Formula  Symmetry  System  Functional  Remark  Result
CaAuAs  P63mc  (11-20) surface, 6.6 Å film  PET-OMAD-S (machine-learned potential)  -  surface formation energy 0.76 J/m²
Hf2Sn2S7Se  Pm  neutral S vacancy (site 6 of 7), 24-atom cell, from the pure elements  r2SCAN  doubtful: it includes the strain energy of another functional's geometry  formation enthalpy 2.06 eV
Mg7YZn5  Cm  neutral Mg vacancy (next to 6 Mg, 2 Y and 4 Zn), 26-atom cell, from the pure elements  r2SCAN  -  formation enthalpy 0.84 eV
Sc2Rh5B2Si  P4/mbm  Ga substituting for B, 1 in 8  HSE06  -  energy of substitution 1.03 eV
triclinic PdSe6I2  P-1  two-dimensional (2D) nanosheet, 1 layer thick  LDA  -  ionization energy 5.59 eV
monoclinic Sc5MoN6  C2/m  -  r2SCAN+SOC  doubtful: it includes the strain energy of another functional's geometry  heat of formation -1.90 eV atom⁻¹
monoclinic YSc4GaN6  P2/m  neutral N monovacancy (site 3 of 4), relative to the pure elements, supercell of 24 atoms  LAK  doubtful: it includes the strain energy of another functional's geometry  formation enthalpy 4.47 eV
tetragonal SrMg6Ga2  P4/mmm  neutral Sr monovacancy, relative to the pure elements, supercell of 36 atoms  HSE06  doubtful: it includes the strain energy of another functional's geometry  formation enthalpy 3.22 eV
trigonal TiV3C2P2  P3m1  -  PBEsol  -  DOS near EF (about ±0.4 eV) 0.386 states/eV per atom
TiMo3Se5Te3  P1  neutral Se interstitial, 24-atom cell  vdW-DF-cx  -  DOS near EF (about ±0.4 eV) 0.383 states/eV per atom
FrZnBi  -  (11-20) film, about 9 Å thick, with Sb for the outermost Bi  BEEF-vdW  -  electron affinity χ 2.92 eV
trigonal NbWCo4  P-3m1  neutral W-on-Nb antisite defect, 36-atom simulation cell  HSE06  -  DOS near EF (about ±0.4 eV) 0.814 states/eV per atom
monoclinic GaNbO4  C2/m  Sn-on-Ga substitution, site fraction 1/6  PBEsol  -  total magnetic moment per cell 1 μ_B; maximum spin magnetic moment on a single atom 0.161 μ_B
tetragonal BaAl2Sn2  P4/nmm  (100) surface plane, slab thickness = 5.1 Å  r2SCAN  -  surface formation energy 0.53 J/m²
monoclinic YO2  C2/m  (010) surface plane, slab thickness = 3.7 Å  PBEsol  -  calculated energy gap 2.97 eV
orthorhombic Sc2ZrCoCu2Al3  Amm2  -  SG4  -  DOS near EF (about ±0.4 eV) 0.871 states/eV per atom